[GGA-PBE] Co3IrC in Pm-3m (remark: doubtful: the cell and its end members may not have kept one structure): E_mix (ref. Co4C and Ir4C, both Pm-3m) = -32.74 meV per atom